crystal	symmetry	theory	density [g/cm³]	energy above competing phases [meV/atom]	cohesive energy [eV/atom]
O10 Pb5 V2	P1	GGA-PBE	6.43	45	5.01